{"formula": "Cu3Al4", "sg": "C2/m, monoclinic", "case": "neutral aluminum on the copper site (Al_Cu) (next to 7 Al and 5 Cu), 35-atom supercell, Al-rich conditions", "xc": "DFT-PBE", "formation energy [eV]": 0.21}
{"formula": "Mn(111) slab", "sg": "Fm-3m, cubic", "case": "t_film = 14.0 Å", "xc": "DFT-PBEsol", "remark": "doubtful", "vacuum work function [eV]": 5.16, "expt.": "Mn (I-43m): work function = 3.89 eV"}
{"formula": "ordered W0.5Mo0.5S2", "sg": "Pmma, orthorhombic", "xc": "optB88-vdW", "mean atomic volume [Å3/atom]": 18.5}
{"formula": "VOCl", "sg": "Pmmn, orthorhombic", "case": "isolated sheet, 1L", "xc": "rev-vdW-DF2", "vacuum work function [eV]": 5.37}
{"formula": "ordered HfS1.5Se0.5", "sg": "Cm, monoclinic", "xc": "rVV10", "enthalpy of formation [eV/atom]": -1.60}
{"formula": "PbBr2", "sg": "Cmce, orthorhombic", "case": "isolated sheet, 3 ML", "xc": "rev-vdW-DF2", "average nearest-neighbor distance [Å]": 3.052, "z_max − z_min of the atomic positions [Å]": 16.44, "mean interlayer distance [Å]": 6.514}
{"formula": "InBr", "sg": "Cmcm", "case": "sheet, 1 layer", "xc": "rev-vdW-DF2", "E_vac − E_VBM [eV]": 5.21}
{"formula": "rhombohedral Sb2Te3", "sg": "R-3m, rhombohedral", "case": "cadmium-for-antimony substitution (Cd_Sb), substitution level 1/14", "xc": "r2SCAN+D3(BJ)", "substitution energy [eV]": -0.42}
{"formula": "rocksalt InN(001) slab", "sg": "Fm-3m, cubic", "case": "t_film = 7.0 Å", "xc": "DFT-PBE", "mean density of states in a window of roughly ±0.2 eV centred on E_F [states/eV per atom]": 0.116}
{"formula": "Cd2AsBr", "sg": "P3m1", "case": "(11-20) surface, 6.2 Å film", "xc": "DFT-PBEsol", "average nearest-neighbor distance [Å]": 2.669, "distance between the top and bottom atomic planes of the slab [Å]": 4.481, "min. internuclear distance [Å]": 2.605}
{"formula": "Li4Cd2SiGeO8", "sg": "C2, monoclinic", "xc": "DFT-PBE", "excess enthalpy over a mechanical mixture of C2221 Li2CdGeO4 and C2221 Li2CdSiO4 [meV/atom]": 1.004}
{"formula": "SrCaSi", "sg": "Pnma", "case": "(010) surface, 7.3 Å film", "xc": "DFT-PBEsol", "remark": "doubtful: the gap is so narrow that the bands may be crossed or inverted", "calculated lowest direct band-gap energy E_dir [eV]": 0.167}